Simulation summary

[r2SCAN] NiIrF6 (10-10) surface in #163, NiF4 termination above Ir2F4: out-of-plane displacement of outer fluorine atoms (positive away from the slab centre) = 0.03 Å, out-of-plane displacement of outer nickel atoms (positive away from the slab centre) = -0.28 Å